Computed values

* Fe2TcO5 (C2/c): r²SCAN+U volume per atom 10 Å^3/atom
* Ag2ZnCoS3 (Ima2): r²SCAN+rVV10 crystallographic density Dx 5.83 g cm⁻³, formation energy with respect to competing phases 88 meV per atom, cohesive energy Ec 3.60 eV/atom, DOS(EF) 0.07 per eV per atom
* monoclinic CuNiMoO₅ (No. 15): HSE06 HSE06 mean altermagnetic band splitting 0.070 eV
* Sr2Nb2O5 (Cmcm): r2SCAN volume per atom 14 Å^3/atom
* cubic Sr₃V₅O₁₂ (No. 230): r²SCAN+U K0 129 GPa
* triclinic K₄CuSb₃ (No. 2): r2SCAN volume per atom 37 Å^3/atom
* HfMn2B4 (Immm): r2SCAN net spin moment 0.7 μB/atom
* tetragonal Zn₂AuSbO₆ (No. 131): r²SCAN+rVV10 crystallographic density Dx 7.14 g cm⁻³, formation energy with respect to competing phases 115 meV per atom, cohesive energy Ec 3.91 eV/atom
* B2 TiZn (No. 221): PBEsol G-modulus 58 GPa, tensile modulus 152 GPa
* trigonal TaO₂F (No. 152): r2SCAN G-modulus 76 GPa, tensile modulus 190 GPa
* antifluorite Be₂Si: r2SCAN volume per atom 12 Å^3/atom
* (101̄1)-oriented trigonal Cr₂N surface (No. 162): r2SCAN surface formation energy 2.0 J/m²
* monoclinic LiMgGe₃N₅ (No. 9), ISPIN = 1: r2SCAN crystallographic density Dx 4.72 g cm⁻³, cohesive energy Ec 4.42 eV/atom
* orthorhombic ZnFeO₂ (No. 33): r²SCANh calculated bandgap energy 0.2 eV
* monoclinic AgTaSb₂S₆ (No. 9): r²SCAN+rVV10 crystallographic density Dx 5.17 g cm⁻³, formation energy with respect to competing phases 21 meV per atom, cohesive energy Ec 4.10 eV/atom
* AgHg2InTe4 (I-42m): r²SCAN+rVV10 crystallographic density Dx 6.91 g cm⁻³, formation energy with respect to competing phases 1 meV per atom, cohesive energy Ec 2.41 eV/atom